Computed values

| Crystal | System | Theory | Remark | Mean Born effective charge of Gd along a [e] | Mean Born effective charge of Gd along b [e] | Mean Born effective charge of Gd along c [e] | Mean Born effective charge of Sc along a [e] | Mean Born effective charge of Sc along b [e] | Mean Born effective charge of Sc along c [e] |
|---|---|---|---|---|---|---|---|---|---|
| perovskite GdScO3 | (001) film at +1% biaxial strain, space group P21/m, pseudocubic axes a ≤ b | PBEsol on r2SCAN+rVV10 geometries | not checked against measurements | 4.05 | 3.49 | 4.04 | 4.05 | 3.93 | 4.12 |